Sn3SiO8 (P2/m, no. 10) was studied in PBEsol, where its ε_∞ (isotropic average) equals 4.425 and its mean long-wavelength refractive index equals 2.103.